| compound | system | functional | remark | initial-state average ICOHP of the back bonds to Cu left unbroken, for surface Cu that gains 1 added Cl neighbors [eV] | mean ICOHP of the intact Cu–Cu back bonds after modification, for surface Cu bonded to 1 added Cl [eV] |
|---|---|---|---|---|---|
| Cu(110) + 11.2 Cl/nm² (adsorbed on the bare surface) | 0.72 nm² surface cell | r2SCAN+rVV10 | a rebuilt layer, which a real surface needn't reach; from a provisional projection | -0.83 | -0.80 |